Computed values

Within PBE0-D3(BJ), gaseous WF6(NCMe) (NCMe: acetonitrile) is found to have a shortest W-F distance (centre to ligand) of 1.822 Å, a longest W-F distance (centre to ligand) of 1.834 Å, a W-N distance (centre to ligand) of 4.154 Å, an intrinsic atomic orbital charge on the central W of 2.49 e and a Bader charge on the central W of 3.57 e.

gaseous WF4Cl (name: chlorotetrafluorotungsten) was studied in ωB97X-D3(BJ), where its shortest W-F distance (center to ligand) equals 1.820 Å, its longest W-F distance (center to ligand) equals 1.889 Å, its W-Cl distance equals 2.226 Å, its smallest Cl-W-F angle equals 92 degrees, its largest Cl-W-F angle equals 113 degrees and its smallest F-W-F angle equals 89 degrees.

gaseous W(vinyl)F5⁺ (doublet, rearranged, cation of: pentafluoro(vinyl)tungsten) was studied in ωB97X-D3(BJ), where its shortest W-F distance equals 1.800 Å.

Within ωB97X-D3(BJ), gaseous WF6(NHMe2)⁻ (doublet, in loosely held pieces, anion of: (dimethylamine)hexafluorotungsten) is found to have a shortest W-F distance of 1.868 Å and a W-N distance of 4.081 Å.